formula; space group; theory; ΔE_mix vs. R-3m CsTcF6 and R-3m RbTcF6 [meV/atom]
CsRbTc2F12; R-3m; PBEsol; 1.058